Relaxed structures from a DFT study of these cases:
- the reaction Cu(CF3COO)* + Cl* + CF3COOH(g) → Cu(CF3COO)2* + HCl(g) at a top Cu atom (originally bonded to 4 Cl) on CuCl2(001)
- the reaction Cu(CF3COO)2* → Cu vacancy + Cu(CF3COO)2(g) at a top Cu atom (originally bonded to 4 Cl) on CuCl2(001)
- the reaction Cu* + 2 Cl* → Cu vacancy + CuCl2(g) at a top Cu atom (originally bonded to 4 Cl) on CuCl2(001)
- the reaction Cu* + 2 Cl* + 2 CF3COOH(g) → Cu vacancy + Cu(CF3COO)2(g) + 2 HCl(g) at a top Cu atom (originally bonded to 4 Cl) on CuCl2(001)
- the etch reaction CuCl2(s) + 2 CF3COOH(g) → Cu(CF3COO)2(g) + 2 HCl(g) of bulk CuCl2 (C2/m)
- a top Cu atom (originally bonded to 4 Cl) carrying 1 CF3COO (the surface has 1 Cl fewer) on CuCl2(001)
- a top Cu atom (originally bonded to 4 Cl) carrying 2 CF3COO (the surface has 2 Cl fewer) on CuCl2(001)

They can include metastable forms and reference structures, such as a clean host or a free molecule. Learned potentials proposed many of the starting structures, and made any amorphous part.

A slab (4 C, 58 Cl, 30 Cu, 6 F and 4 O atoms, net moment 30 μB), relaxed in r2SCAN+rVV10 with the first 30 atoms held:
102
Lattice="13.0369 0 0 -2.5868 12.7777 0 0 0 27.5" pbc="T T F"
Cl 9.778 0.508 6
Cl 6.129 1.36 6
Cl 2.48 2.212 6.001
Cl 11.868 3.064 6
Cl 8.219 3.916 6
Cl 4.57 4.767 6.001
Cl 0.921 5.619 6
Cl 10.309 6.471 6
Cl 6.66 7.323 6.001
Cl 3.011 8.175 6
Cl -0.638 9.027 6
Cl 8.75 9.879 6
Cl 5.101 10.73 6
Cl 1.452 11.582 6
Cl -2.197 12.434 6.001
Cu 4.473 0.582 7.36
Cu 0.824 1.434 7.36
Cu 10.212 2.286 7.36
Cu 6.563 3.138 7.36
Cu 2.914 3.989 7.36
Cu -0.735 4.841 7.36
Cu 8.653 5.693 7.36
Cu 5.004 6.545 7.36
Cu 1.355 7.397 7.36
Cu 10.743 8.249 7.36
Cu 7.094 9.1 7.36
Cu 3.445 9.952 7.36
Cu -0.204 10.804 7.36
Cu 9.184 11.656 7.36
Cu 5.535 12.508 7.36
Cl 12.201 0.657 8.715
Cl 8.549 1.515 8.712
Cl 4.903 2.362 8.717
Cl 1.261 3.211 8.721
Cl 10.645 4.066 8.714
Cl 6.991 4.92 8.717
Cl 3.356 5.763 8.726
Cl -0.298 6.619 8.721
Cl 9.084 7.474 8.717
Cl 5.443 8.317 8.727
Cl 1.789 9.172 8.719
Cl -1.861 10.026 8.716
Cl 7.526 10.876 8.72
Cl 3.874 11.734 8.713
Cl 0.228 12.581 8.716
Cl 4.816 0.301 11.716
Cl 1.236 1.091 11.692
Cl 10.636 1.96 11.673
Cl 6.927 2.854 11.717
Cl -0.298 4.53 11.71
Cl 9.054 5.349 11.655
Cl 11.117 7.91 11.739
Cl 3.793 9.692 11.717
Cl 0.143 10.477 11.741
Cl 9.577 11.275 11.7
Cl 5.9 12.23 11.665
Cl 1.843 7.058 11.837
Cl 3.349 3.705 11.888
Cl 7.438 8.704 11.9
Cl 5.37 6.229 12.26
Cu 12.612 0.294 13.029
Cu 8.979 1.186 13.038
Cu 5.343 2.007 13.129
Cu 1.615 2.837 13.09
Cu 11.104 3.713 13.058
Cu 7.509 4.549 13.106
Cu 0.152 6.281 13.119
Cu 9.51 7.041 13.087
Cu 2.18 8.898 13.124
Cu -1.506 9.677 13.107
Cu 7.897 10.603 13.071
Cu 4.244 11.464 13.06
Cu 0.619 12.24 13.12
Cu 5.718 8.189 13.31
Cu 3.825 5.171 13.568
O 8.279 5.991 14.297
Cl 7.288 0.472 14.399
Cl -0.042 2.042 14.418
Cl 9.455 2.929 14.411
Cl 11.498 5.496 14.427
O 4.063 8.105 14.426
Cl 6.178 10.108 14.438
Cl 2.511 10.777 14.403
Cl 8.379 12.362 14.413
Cl 3.648 1.264 14.47
Cl 0.532 8.08 14.479
Cl 9.866 8.821 14.463
Cl -1.079 11.46 14.455
Cl 5.952 3.705 14.565
Cl 1.886 4.532 14.557
O 6.675 7.261 15.221
O 4.113 6.039 15.276
C 7.618 6.504 15.297
C 4.053 7.276 15.375
C 8.156 6.077 16.687
F 8.227 4.745 16.769
C 3.905 7.848 16.807
F 9.387 6.576 16.858
F 4.603 8.973 16.942
F 2.608 8.128 17.019
F 7.374 6.525 17.66
F 4.307 6.977 17.725

A slab (4 C, 58 Cl, 30 Cu, 6 F and 4 O atoms, net moment 30 μB), relaxed in r2SCAN+rVV10 with the first 30 atoms held:
102
Lattice="13.0369 0 0 -2.5868 12.7777 0 0 0 27.5" pbc="T T F"
Cl 9.778 0.508 6
Cl 6.129 1.36 6
Cl 2.48 2.212 6.001
Cl 11.868 3.064 6
Cl 8.219 3.916 6
Cl 4.57 4.767 6.001
Cl 0.921 5.619 6
Cl 10.309 6.471 6
Cl 6.66 7.323 6.001
Cl 3.011 8.175 6
Cl -0.638 9.027 6
Cl 8.75 9.879 6
Cl 5.101 10.73 6
Cl 1.452 11.582 6
Cl -2.197 12.434 6.001
Cu 4.473 0.582 7.36
Cu 0.824 1.434 7.36
Cu 10.212 2.286 7.36
Cu 6.563 3.138 7.36
Cu 2.914 3.989 7.36
Cu -0.735 4.841 7.36
Cu 8.653 5.693 7.36
Cu 5.004 6.545 7.36
Cu 1.355 7.397 7.36
Cu 10.743 8.249 7.36
Cu 7.094 9.1 7.36
Cu 3.445 9.952 7.36
Cu -0.204 10.804 7.36
Cu 9.184 11.656 7.36
Cu 5.535 12.508 7.36
Cl 12.201 0.656 8.715
Cl 8.557 1.506 8.717
Cl 4.907 2.359 8.715
Cl 1.251 3.216 8.712
Cl 10.646 4.065 8.716
Cl 6.999 4.914 8.715
Cl 3.347 5.77 8.718
Cl -0.296 6.62 8.723
Cl 9.084 7.472 8.719
Cl 5.442 8.321 8.724
Cl 1.799 9.168 8.729
Cl -1.861 10.027 8.717
Cl 7.528 10.874 8.723
Cl 3.883 11.723 8.724
Cl 0.229 12.582 8.715
Cl 3.274 3.658 11.63
Cl 4.834 0.215 11.707
Cl 1.17 1.127 11.655
Cl 10.57 1.993 11.715
Cl 6.946 2.782 11.684
Cl -0.353 4.589 11.739
Cl 9.038 5.369 11.727
Cl 5.435 6.176 11.697
Cl 11.052 7.957 11.743
Cl 0.094 10.497 11.738
Cl 9.464 11.339 11.739
Cl 5.841 12.211 11.763
Cl 1.804 7.126 11.954
Cl 7.344 8.801 12.053
Cl 3.96 9.492 12.167
Cu 1.636 2.9 13.01
Cu 3.792 5.33 13.03
Cu 12.601 0.367 13.053
Cu 8.914 1.222 13.091
Cu 5.301 1.98 13.06
Cu 11.05 3.749 13.092
Cu 7.449 4.487 13.101
Cu 9.468 7.124 13.133
Cu -1.548 9.719 13.123
Cu 7.757 10.758 13.115
Cu 0.567 12.256 13.081
Cu 0.043 6.347 13.152
Cu 4.193 11.487 13.201
Cu 5.906 7.631 13.358
Cu 2.186 8.835 13.432
Cl 3.566 1.303 14.382
Cl 0.003 2.169 14.397
Cl 5.771 3.714 14.436
Cl 2.099 4.662 14.394
O 4.568 6.538 14.368
O 6.279 10.646 14.41
Cl -1.138 11.545 14.432
Cl 7.218 0.534 14.468
Cl 9.402 2.962 14.46
Cl 11.458 5.504 14.487
Cl 7.941 6.183 14.533
Cl 0.264 8.19 14.491
Cl 9.82 8.933 14.492
Cl 2.452 10.836 14.54
Cl 8.397 12.483 14.461
O 6.093 8.517 15.07
O 3.104 7.936 15.332
C 6.133 9.745 15.267
C 3.955 7.077 15.389
C 5.922 10.202 16.736
F 5.679 6.211 16.802
C 4.38 6.506 16.769
F 3.69 5.378 17
F 4.611 10.359 16.957
F 6.535 11.361 16.962
F 6.393 9.292 17.585
F 4.11 7.374 17.737

A slab (4 C, 58 Cl, 30 Cu, 6 F and 4 O atoms, net moment 30 μB), relaxed in r2SCAN+rVV10 with the first 30 atoms held:
102
Lattice="13.0369 0 0 -2.5868 12.7777 0 0 0 27.5" pbc="T T F"
Cl 9.778 0.508 6
Cl 6.129 1.36 6
Cl 2.48 2.212 6.001
Cl 11.868 3.064 6
Cl 8.219 3.916 6
Cl 4.57 4.767 6.001
Cl 0.921 5.619 6
Cl 10.309 6.471 6
Cl 6.66 7.323 6.001
Cl 3.011 8.175 6
Cl -0.638 9.027 6
Cl 8.75 9.879 6
Cl 5.101 10.73 6
Cl 1.452 11.582 6
Cl -2.197 12.434 6.001
Cu 4.473 0.582 7.36
Cu 0.824 1.434 7.36
Cu 10.212 2.286 7.36
Cu 6.563 3.138 7.36
Cu 2.914 3.989 7.36
Cu -0.735 4.841 7.36
Cu 8.653 5.693 7.36
Cu 5.004 6.545 7.36
Cu 1.355 7.397 7.36
Cu 10.743 8.249 7.36
Cu 7.094 9.1 7.36
Cu 3.445 9.952 7.36
Cu -0.204 10.804 7.36
Cu 9.184 11.656 7.36
Cu 5.535 12.508 7.36
Cl 12.208 0.651 8.721
Cl 8.557 1.504 8.721
Cl 4.909 2.359 8.717
Cl 1.258 3.213 8.715
Cl 10.644 4.063 8.715
Cl 6.994 4.916 8.718
Cl 3.351 5.768 8.72
Cl -0.307 6.622 8.713
Cl 9.082 7.474 8.718
Cl 5.446 8.318 8.728
Cl 1.786 9.177 8.714
Cl -1.862 10.028 8.718
Cl 7.535 10.871 8.727
Cl 3.882 11.729 8.72
Cl 0.232 12.582 8.716
Cl 4.856 0.314 11.741
Cl 1.235 1.105 11.691
Cl 10.6 1.923 11.705
Cl 6.966 2.843 11.74
Cl 3.362 3.686 11.701
Cl -0.341 4.498 11.676
Cl 9.061 5.374 11.659
Cl 1.69 7.099 11.669
Cl 11.086 7.95 11.716
Cl 3.76 9.667 11.716
Cl 0.133 10.53 11.715
Cl 5.956 12.1 11.832
Cl 5.454 6.294 11.903
Cl 9.544 11.292 11.886
Cl 7.472 8.809 12.258
Cu 1.689 2.89 13.03
Cu 0.086 6.274 13.042
Cu 12.637 0.386 13.089
Cu 8.974 1.131 13.114
Cu 5.316 2.087 13.108
Cu 11.073 3.687 13.058
Cu 7.504 4.581 13.097
Cu 3.683 5.466 13.071
Cu 9.534 7.053 13.106
Cu 2.115 8.875 13.062
Cu -1.435 9.674 13.126
Cu 4.222 11.403 13.122
Cu 0.637 12.273 13.118
Cu 5.62 8.081 13.309
Cu 8.206 10.533 13.568
O 8.282 6.008 14.299
Cl 0.051 2.168 14.418
Cl 9.406 2.942 14.423
Cl 2.057 4.644 14.415
Cl 11.509 5.46 14.417
Cl 3.832 7.249 14.438
Cl 0.455 8.073 14.402
O 5.376 9.72 14.422
Cl 2.447 10.71 14.403
Cl 7.287 0.401 14.477
Cl 3.653 1.314 14.454
Cl 5.826 3.886 14.47
Cl -1.04 11.485 14.468
Cl 10.058 8.746 14.563
Cl 8.444 12.563 14.556
O 6.721 7.33 15.224
C 7.637 6.542 15.3
O 7.409 10.081 15.275
C 6.185 9.893 15.372
C 8.153 6.084 16.688
F 8.06 4.753 16.794
F 9.44 6.427 16.826
C 5.599 9.923 16.807
F 4.579 9.078 16.922
F 5.151 11.165 17.054
F 7.454 6.642 17.666
F 6.521 9.617 17.713

A slab (4 C, 58 Cl, 30 Cu, 6 F and 4 O atoms, net moment 30 μB), relaxed in r2SCAN+rVV10 with the first 30 atoms held:
102
Lattice="13.0369 0 0 -2.5868 12.7777 0 0 0 27.5" pbc="T T F"
Cl 9.778 0.508 6
Cl 6.129 1.36 6
Cl 2.48 2.212 6.001
Cl 11.868 3.064 6
Cl 8.219 3.916 6
Cl 4.57 4.767 6.001
Cl 0.921 5.619 6
Cl 10.309 6.471 6
Cl 6.66 7.323 6.001
Cl 3.011 8.175 6
Cl -0.638 9.027 6
Cl 8.75 9.879 6
Cl 5.101 10.73 6
Cl 1.452 11.582 6
Cl -2.197 12.434 6.001
Cu 4.473 0.582 7.36
Cu 0.824 1.434 7.36
Cu 10.212 2.286 7.36
Cu 6.563 3.138 7.36
Cu 2.914 3.989 7.36
Cu -0.735 4.841 7.36
Cu 8.653 5.693 7.36
Cu 5.004 6.545 7.36
Cu 1.355 7.397 7.36
Cu 10.743 8.249 7.36
Cu 7.094 9.1 7.36
Cu 3.445 9.952 7.36
Cu -0.204 10.804 7.36
Cu 9.184 11.656 7.36
Cu 5.535 12.508 7.36
Cl 12.207 0.652 8.722
Cl 8.557 1.505 8.721
Cl 4.908 2.36 8.717
Cl 1.257 3.214 8.715
Cl 10.644 4.063 8.715
Cl 6.994 4.917 8.717
Cl 3.35 5.768 8.72
Cl -0.308 6.622 8.713
Cl 9.082 7.474 8.717
Cl 5.446 8.319 8.728
Cl 1.785 9.178 8.713
Cl -1.862 10.028 8.718
Cl 7.535 10.871 8.727
Cl 3.881 11.73 8.719
Cl 0.231 12.583 8.716
Cl 4.856 0.319 11.74
Cl 1.238 1.108 11.686
Cl 10.6 1.927 11.704
Cl 6.966 2.847 11.737
Cl 3.363 3.689 11.701
Cl -0.341 4.501 11.672
Cl 9.065 5.378 11.655
Cl 1.693 7.102 11.664
Cl 11.088 7.955 11.715
Cl 3.76 9.672 11.713
Cl 0.135 10.533 11.711
Cl 5.957 12.104 11.831
Cl 5.456 6.297 11.897
Cl 9.544 11.295 11.884
Cl 7.472 8.812 12.257
Cu 1.689 2.891 13.027
Cu 0.088 6.277 13.037
Cu 12.639 0.39 13.085
Cu 8.973 1.137 13.112
Cu 5.318 2.092 13.107
Cu 11.074 3.691 13.056
Cu 7.503 4.589 13.091
Cu 3.685 5.471 13.067
Cu 9.54 7.054 13.104
Cu 2.115 8.878 13.058
Cu -1.433 9.68 13.124
Cu 4.221 11.408 13.12
Cu 0.637 12.276 13.116
Cu 5.62 8.082 13.307
Cu 8.205 10.536 13.565
O 8.284 6.012 14.296
Cl 0.05 2.173 14.415
Cl 9.406 2.948 14.422
Cl 2.058 4.647 14.409
Cl 11.512 5.465 14.412
Cl 3.83 7.253 14.436
Cl 0.456 8.076 14.398
O 5.375 9.721 14.42
Cl 2.447 10.713 14.4
Cl 7.286 0.407 14.475
Cl 3.655 1.317 14.451
Cl 5.827 3.891 14.466
Cl -1.04 11.489 14.467
Cl 10.06 8.749 14.56
Cl 8.444 12.565 14.552
O 6.719 7.329 15.223
C 7.643 6.55 15.297
O 7.408 10.084 15.273
C 6.184 9.897 15.37
C 8.166 6.1 16.686
F 8.027 4.775 16.813
F 9.465 6.4 16.801
C 5.596 9.928 16.803
F 4.602 9.052 16.928
F 5.106 11.158 17.033
F 7.5 6.697 17.664
F 6.523 9.664 17.715

A slab (4 C, 58 Cl, 30 Cu, 6 F and 4 O atoms, net moment 30 μB), relaxed in r2SCAN+rVV10 with the first 30 atoms held:
102
Lattice="13.0369 0 0 -2.5868 12.7777 0 0 0 27.5" pbc="T T F"
Cl 9.778 0.508 6
Cl 6.129 1.36 6
Cl 2.48 2.212 6.001
Cl 11.868 3.064 6
Cl 8.219 3.916 6
Cl 4.57 4.767 6.001
Cl 0.921 5.619 6
Cl 10.309 6.471 6
Cl 6.66 7.323 6.001
Cl 3.011 8.175 6
Cl -0.638 9.027 6
Cl 8.75 9.879 6
Cl 5.101 10.73 6
Cl 1.452 11.582 6
Cl -2.197 12.434 6.001
Cu 4.473 0.582 7.36
Cu 0.824 1.434 7.36
Cu 10.212 2.286 7.36
Cu 6.563 3.138 7.36
Cu 2.914 3.989 7.36
Cu -0.735 4.841 7.36
Cu 8.653 5.693 7.36
Cu 5.004 6.545 7.36
Cu 1.355 7.397 7.36
Cu 10.743 8.249 7.36
Cu 7.094 9.1 7.36
Cu 3.445 9.952 7.36
Cu -0.204 10.804 7.36
Cu 9.184 11.656 7.36
Cu 5.535 12.508 7.36
Cl 12.2 0.657 8.716
Cl 8.555 1.508 8.716
Cl 4.907 2.36 8.715
Cl 1.252 3.215 8.712
Cl 10.642 4.067 8.719
Cl 7.002 4.913 8.723
Cl 3.348 5.768 8.716
Cl -0.303 6.622 8.718
Cl 9.088 7.469 8.722
Cl 5.446 8.318 8.725
Cl 1.793 9.175 8.718
Cl -1.859 10.024 8.721
Cl 7.531 10.872 8.724
Cl 3.884 11.727 8.718
Cl 0.227 12.583 8.713
Cl 4.884 0.183 11.647
Cl 3.306 3.648 11.649
Cl 1.219 1.078 11.653
Cl 10.589 2.028 11.747
Cl 6.975 2.823 11.705
Cl -0.339 4.542 11.719
Cl 1.777 7.107 11.703
Cl 0.18 10.424 11.712
Cl 9.523 11.308 11.747
Cl 5.949 12.247 11.738
Cl 5.388 6.229 11.757
Cl 3.929 9.637 11.805
Cl 11.095 7.889 11.89
Cl 9.015 5.458 12.114
Cl 7.457 8.759 12.094
Cu 5.292 1.935 13.011
Cu 1.678 2.845 13.017
Cu 3.697 5.408 13.035
Cu 0.622 12.221 13.009
Cu 12.635 0.33 13.052
Cu 8.935 1.266 13.106
Cu 11.101 3.744 13.145
Cu 7.228 4.547 13.137
Cu 0.197 6.282 13.101
Cu 2.266 8.841 13.125
Cu -1.46 9.728 13.13
Cu 7.78 10.743 13.093
Cu 4.293 11.456 13.107
Cu 5.954 7.703 13.401
Cu 9.798 7.065 13.563
Cl 7.235 0.515 14.415
Cl 3.617 1.193 14.368
Cl 0.051 2.096 14.407
Cl 5.593 3.64 14.424
Cl 2.099 4.588 14.409
O 6.277 10.586 14.384
Cl -1 11.519 14.43
Cl 9.425 2.994 14.52
O 7.045 5.972 14.458
Cl 4.01 7.152 14.46
Cl 0.583 8.082 14.456
Cl 2.7 10.621 14.501
Cl 8.409 12.456 14.454
Cl 11.725 5.42 14.561
Cl 10 9.076 14.613
O 6.49 8.486 15.112
O 9.068 6.474 15.26
C 6.354 9.712 15.284
C 7.868 6.192 15.388
C 7.355 6.08 16.846
C 6.313 10.183 16.759
F 6.029 6.092 16.899
F 5.761 11.387 16.866
F 7.574 10.247 17.213
F 7.794 4.917 17.353
F 5.63 9.325 17.512
F 7.83 7.076 17.592

A molecule (4 C, 1 Cu, 6 F and 4 O atoms, net moment 1 μB), relaxed in r2SCAN+rVV10:
15
pbc="F F F"
Cu 0.026 0.012 0.009
O -0.469 1.867 0.477
C -1.119 1.367 1.433
C -1.925 2.262 2.386
F -1.698 1.911 3.653
F -1.604 3.543 2.231
F -3.231 2.112 2.13
O -1.133 0.118 1.601
O 0.524 -1.839 -0.458
C 1.174 -1.339 -1.415
C 1.91 -2.267 -2.394
F 2.529 -3.245 -1.733
F 2.807 -1.596 -3.11
F 1.017 -2.815 -3.229
O 1.192 -0.091 -1.582
